First-principles data

CH<sub>2</sub>N(CH<sub>2</sub>)CHC(CH<sub>2</sub>)O on the (111) surface of copper
functional: rev-vdW-DF2
shortest adsorbate-to-substrate C–Cu bond distance: 2.06 Å
shortest adsorbate-to-substrate O–Cu bond distance: 2.02 Å
r<sub>max</sub>(C–C), adsorbate-internal bonds: 1.46 Å
length of the C–O bond in the adsorbed state: 1.30 Å
longest C–N bond in the adsorbed species: 1.44 Å